First-principles data

compound & space group & method & result \\
\hline
Hf5TiRh4 & P4/mmm & r2SCAN & magnetic moment per atom 0.00 Bohr magnetons per atom \\
LiEu2Fe2N3 & C2/c & r2SCAN & average Bader volume of Li 3.3 Å³; average Bader volume of Eu 18.9 Å³; average Bader volume of Fe 14.9 Å³; average Bader volume of N 14.4 Å³ \\